Calculated properties

BaY2Zn3 in P4/mmm by r²SCAN -> nearest neighbours (Y–Zn) 3.02 Å, nearest neighbours (Ba–Zn) 3.54 Å
Zr₂TiNi₂Pd₂As₄ in Pm, No. 6 by r²SCAN -> nearest neighbours (Ni–As) 2.36 Å, nearest neighbours (Pd–As) 2.51 Å, nearest neighbours (Ti–As) 2.56 Å, nearest neighbours (Zr–As) 2.75 Å
La₂RhGa₁₀ in I4/mmm, No. 139 by r²SCAN -> nearest neighbours (Ga–Ga) 2.44 Å, nearest neighbours (Rh–Ga) 2.54 Å, nearest neighbours (La–Ga) 3.24 Å
AuHfN in R-3m by r²SCAN -> nearest neighbours (Hf–N) 2.09 Å, nearest neighbours (Au–Au) 2.89 Å
Bi6MnSe10 in R-3m by r2SCAN+rVV10 -> nearest neighbours (Mn–Se) 2.76 Å, nearest neighbours (Bi–Se) 2.84 Å
Ti₂As in I4/mmm, No. 139 by r²SCAN -> nearest neighbours (Ti–Ti) 2.60 Å, nearest neighbours (Ti–As) 2.61 Å
Y₁₁Co₄Zn₉ in Cmmm, No. 65 by r²SCAN -> nearest neighbours (Co–Zn) 2.65 Å, nearest neighbours (Y–Co) 2.78 Å, nearest neighbours (Zn–Zn) 2.90 Å, nearest neighbours (Y–Zn) 3.02 Å
La₄RhPt₂ in C2/m, No. 12 by r²SCAN -> nearest neighbours (La–Pt) 2.91 Å, nearest neighbours (La–Rh) 2.93 Å